| compound | symmetry | case | theory | remark | substitution energy E<sub>sub</sub> [eV] |
|---|---|---|---|---|---|
| TiSnS<sub>2</sub>Se<sub>2</sub> | Cm, monoclinic | P<sub>S</sub> center (site 3 of 3), substituted fraction x = 1/12 | mBEEF | doubtful: it includes the strain energy of another functional's geometry | 1.23 |
| Ti2MoPd | P4/mmm | V substituting for Mo, 1 in 8 | SevenNet-l3i5 (machine-learned potential) | - | 0.31 |
| TiV<sub>8</sub>Mo<sub>3</sub> | P3m1, trigonal | Nb<sub>V</sub> center (site 1 of 4), substituted fraction x = 1/24 | r2SCAN | - | 0.61 |
| Ta2VO6 | P42/mnm | Cl substituting for O (site 2 of 2), 1 in 24 | r2SCAN | not the ground state | 4.40 |
| Pd<sub>2</sub>In | Pnma, orthorhombic | Au<sub>Pd</sub> center (site 1 of 2), substituted fraction x = 1/16 | optPBE-vdW | doubtful: it includes the strain energy of another functional's geometry | 0.34 |
| TiCr2 | Fd-3m | Ca substituting for Ti, 1 in 8 | r2SCAN | - | 4.22 |
| CaAuAs | P31m, trigonal | Si<sub>As</sub> center (next to 3 Au and 6 Ca), substituted fraction x = 1/9 | r2SCAN | - | 0.91 |
| ordered TiNiCuIn<sub>0.5</sub>Al<sub>0.5</sub> | P-4m2, tetragonal | W<sub>Ti</sub> center (14-fold site), substituted fraction x = 1/8 | PET-MAD-S 1.6 (machine-learned potential) | - | 2.35 |